DFT results

When PtCu2Al3 (space group P4/mmm) (sheared by +3.38% between the [001] and [100] axes) is calculated with DFT (PBE), the DOS within ~0.2 eV of EF is 0.263 states/eV per atom. We ran DFT (PBE) on InGaSb2 (space group F-43m) and found that its average volume per atom is 33 Å^3/atom. We ran SevenNet-0 (machine-learned potential) on Au2CuSn (space group F-43m) (at 1.5 GPa) and found that its average volume per atom is 18 Å^3/atom. When Ga2PCl (space group P-6m2) is calculated with rev-vdW-DF2, the average volume per atom is 29 Å^3/atom.